Simulation summary

Compound, Case, Functional, Remark, Result
"reconstructed β-Si3N4(0001) surface, free of adsorbates", "one impact of a neutral 25 eV H atom, perpendicular incidence, aimed at a spot 0.1 Å from the uppermost Si, trajectory missing an Si 0.6 Å below the top by 0.10 Å and an N at the top by 1.66 Å, substrate temperature 0 K, depths below the highest host atom, negative above it", r2SCAN molecular dynamics, "the pseudopotentials make the closest collision's repulsion too low; one trajectory, not a mean", PE gain (t = 0.1 fs) -0.05 eV; PE gain (t = 1 fs) -0.11 eV; PE gain (t = 1.9 fs) -0.19 eV; PE gain (t = 2.9 fs) 1.94 eV; PE gain (t = 4 fs) 23.92 eV; PE gain (t = 4.6 fs) 12.82 eV
Si(100)-(2×1):H surface (one H per dimer atom) after substitution of Br for H at 6.8 sites/nm², "recoil ejection of SiBr from the surface, SiBr group with 3 Si–Si bonds to the solid and its Si at 2.10 Å below the outermost atom, launched as a whole with 16.44 eV along the outward normal, 1.18 nm² surface cell, T = 0 K, single trajectory", r2SCAN molecular dynamics, -, PE gain (t = 9.62 fs) 0.92 eV; PE gain (t = 19.75 fs) 2.69 eV; PE gain (t = 30.22 fs) 4.42 eV; PE gain (t = 43.05 fs) 5.61 eV; PE gain (t = 54.62 fs) 6.50 eV; PE gain (t = 66.84 fs) 7.49 eV